Compound & Symmetry & System & Functional & Remark & Result \\
\hline
(CH3)3CNH2 adsorbed on Ir(111) precovered with 1.9 (MeCp) per nm² & - & 1.61 nm² cell & rev-vdW-DF2 & - & net Bader charge of the adsorbate 0.15 e; Δφ on adsorption -0.49 eV; highest harmonic vibrational frequency of the adsorbate 3307 cm-1 \\
zinc-blende boron arsenide & - & Sr_B defect & DFT-HSE06 & unreliable, as a larger cell changes the relaxation energy greatly; not checked against measurements & lattice reorganization energy λ (h⁺ capture, initial q = -1) 0.19 eV; ⟨ħω⟩ (h⁺ capture, initial q = -1) 38 meV \\
adsorbate-free β-Ga2O3(010) & - & reaction GaCl3(CO)* + CO(g) → GaCl3(CO)2* at a top Ga atom (originally bonded to 3 O), in-plane supercell area: 1.37 nm2 & RPBE//r2SCAN+rVV10 & not checked against measurements; a state may be metastable; the surface is metastable, as it has a lower form & ΔE of ligand uptake 0.41 eV \\
B1 magnesium oxide & - & H_i-Ti_Mg associate, charge 0, C3v symmetry, local vibrational mode: the 2nd highest of 2, 2-fold degenerate & DFT-r2SCAN & - & wave number within the harmonic approximation 1553 cm-1; ω_harm (reduced displacement set for functional comparison) 1569 cm-1; wavenumber ν̃ in the harmonic approximation for ²H on the defect's H site 1120 cm-1 \\
amorphous oxide with a metal composition of In:Ga:Zn = 4:1:1 & - & O atom (bonded to 3 In; to 4 In without the defect; 3.24 Å from the defect) at an O vacancy with one H 3.5 Å away (charge -1; as H on metal; the missing O was bonded to 2 In and 1 Ga; the metals nearest to the vacant site are In at 1.7 Å, In at 1.8 Å, In at 2.1 Å, In at 3.0 Å and In at 3.6 Å) & LAK on r2SCAN geometries & such values missed their lab check; a learned potential made the glass; it may ionize in a larger cell; metals trap two of the electrons, and in HSE06 such forms are almost never as stable as charge +1 & C_Q(¹⁷O) 4.12 MHz \\
cubic scandium oxide & - & Au_Sc defect, 24d site, 6-fold O coordination, mean distance 2.12 Å & G0W0@r2SCAN + r2SCAN relaxation energies & spin-orbit coupling matters here, and is left out; less sure for a partly filled d or f shell; the host's gap may be too narrow; not converged with the cell's size; not checked against measurements & (0/-2) CTL above the VBM 3.18 eV \\
amorphous oxide with a metal composition of In:Ga:Zn = 3:2:1 & - & O atom (bonded to 2 Ga and 1 Zn; 3.67 Å from the defect) at interstitial H (charge +1; as a hydroxyl; nearest metals Ga at 2.4 Å, Zn at 2.5 Å, Ga at 2.8 Å, Zn at 2.9 Å and Ga at 3.1 Å) & DFT-r2SCAN & such values missed their lab check; a learned potential made the glass & C_Q(¹⁷O) 5.49 MHz; asymmetry parameter of the nuclear quadrupole interaction 0.53 \\
ScAl & Pm-3m & Ar trapped at a vacancy of Al, Ar next to 8 Sc and 1 Al, including the vacancy's formation, Ar taken from Ar gas, removed Al referred to the pure element & RPBE on rescaled r2SCAN geometries & not checked against measurements & solution energy E_sol excluding zero-point energy 5.64 eV; ZPE-corrected solution energy (ZPE from r2SCAN) 5.67 eV \\
F–Si(100)(2×1) with one Si–F bond per dimer atom & - & N atom (bonded to 2 C and Zr, and to Si of the surface) of intact adsorbed ZrCp(NMe2)3, surface coverage 0.85 nm⁻² & HSE06 ΔSCF on r2SCAN+rVV10 geometries & not checked against measurements; at best metastable, as a reacted form is lower & N 1s chemical shift relative to N bonded to 2 C and Zr in gaseous cyclopentadienyltris(dimethylamido)zirconium, averaged over 3 such atoms 2.20 eV \\
two-dimensional WSe2 monolayer & - & one impact of a neutral 15 eV Ar atom, normal incidence, impact parameter 0.51 Å to a topmost Se and 1.48 Å to W at 1.7 Å below the top, T = 0 K, at maximum force on the projectile & RPBE on r2SCAN geometries & not checked against measurements; one trajectory, not a mean & potential energy relative to the slab at rest and the projectile at infinity 10.01 eV \\
CO adsorbed on the clean IrO2(110) surface & - & coverage 0.83 × 10¹⁴ cm⁻², molecular state & RPBE & the thin slab distorts & d_min(C_ads-Ir_surf) 1.86 angstrom \\
tantalum at the coherent heterophase boundary joining the (111) plane of rhodium to the (0001) plane of ruthenium & - & one solute per 0.75 nm² of interface, lattice-matched at 1:1 surface cells with a 0° twist, mismatch strain of -0.6% and -0.6% taken up by Ru & DFT-PBEsol & not checked against measurements; an idealized interface, with no sites tried inside the Ru & impurity segregation energy from substitutional solution in bulk rhodium, energetically most favourable site (negative if bound) 0.15 eV \\
anatase titanium dioxide & - & Bi_Ti defect, overall spin moment 1 μB when the defect charge is 0, 0 μB when it is -1 & DD-r2SCAN & one charge is never the lowest (negative U); the host also self-traps holes; such values missed their lab check & 0 K emission peak width (FWHM) for capture of a VBM hole by the -1 charge state 0.55 eV \\
Si-site vacancy close to the SiO2/Si0.25Ge0.75(001) interface with relaxed Si0.25Ge0.75 & - & 2.4 Å into Si0.25Ge0.75 from interface 1, site bonded to 2 Ge + 2 Si, EF at the Si0.25Ge0.75 VBM, against Si & DFT-r2SCAN & one site in one model; includes a wider rearrangement of the stack; not checked against measurements & formation energy, charge state -1 3.04 eV \\
amorphous oxide with a metal composition of In:Ga:Zn = 1:1:2 & - & O atom (bonded to 1 Ga and 3 Zn; 3.36 Å from the defect) at an O vacancy (charge +2; the missing O was bonded to 1 Ga and 3 Zn; nearest metals Zn at 1.7 Å, Zn at 2.4 Å, Ga at 2.4 Å, Zn at 3.0 Å and Ga at 3.3 Å) & DFT-r2SCAN & such values missed their lab check; a learned potential made the glass; includes a lasting rearrangement of the glass & C_Q(¹⁷O) 3.90 MHz; asymmetry parameter of the nuclear quadrupole interaction 0.82 \\
AsGaIn≡As• near Al2O3 on As-terminated In0.5Ga0.5As(001) & - & 1.3 Å into the In0.5Ga0.5As from interface 1, the upper As-terminated (001) face of In0.5Ga0.5As against Al2O3, total charge 0, reaction: As-H → bare As + H on a nearby anion & HISS & one path at one site in one model; not checked against measurements & Ea,fwd 2.20 eV \\